Calculated properties

Within ωB97X-D3(BJ), the activated complex in the gas-phase protolytic reaction IrCl3 + HN(CH3)2 → Ir(N(CH3)2)Cl2 + HCl (triplet channel) is found to have a Ir-Cl distance (breaking bond) of 2.52 Å, a Ir-Cl Mayer bond order (breaking bond) of 0.38, a H-N distance (breaking bond) of 1.85 Å, a H-N Mayer bond order (breaking bond) of 0.09, a Ir-N distance (forming bond) of 1.93 Å and a Ir-N Mayer bond order (forming bond) of 0.97.